Computed values

| Crystal | Symmetry | System | Method | Remark | Result |
|---|---|---|---|---|---|
| NbWO<sub>4</sub> | #65 | biaxial ε<sub>∥</sub> = -1.2%, (001) plane | PBE | - | electronic density of states near the Fermi level (within about 0.2 eV) 0.500 states/eV per atom; strain energy E<sub>s</sub> 5.430 meV atom⁻¹; average in-plane stress (σ<sub>xx</sub> + σ<sub>yy</sub>)/2 (tensile > 0) -6.022 GPa |
| BaSrZr<sub>2</sub>O<sub>6</sub> | #25 | -3% uniaxial deformation along [100] | PBEsol | doubtful | orientationally averaged effective hole mass (harmonic average) 1.637 m0 |
| BAl<sub>5</sub>N<sub>6</sub> | #155 | - | LAK | - | calculated VBM–CBM gap 4.56 eV |
| tellurium tetrafluoride | #19 | [001], [010] shear strain component = +3% | PBE+D3(BJ) | - | mean nearest-neighbour distance 1.961 Å; minimum distance from Te to its nearest neighbors 1.883 Å; longest Te–X distance (X = first-shell neighbor) 2.218 Å |